Simulation summary

| compound | system | method | remark | Ea from the adsorbed state [eV] | ETS − E_separated reactants [eV] | reverse activation barrier, Ea,rev [eV] | effective activation energy Ea,eff (largest uphill climb from any state to a later one) [eV] |
|---|---|---|---|---|---|---|---|
| hydroxylated α-cristobalite SiO₂(101) with 4.9 single silanols per nm² | etch step (*O)3Si(OH) + HCl(g) → (*O)2SiCl(OH) + *OH (HCl breaking the Si-O back bond), cell area 1.63 nm² | HSE06-D3(BJ)//r2SCAN+rVV10 | r2SCAN+rVV10 missed its lab check on barriers | 1.35 | 0.90 | 0.09 | 1.35 |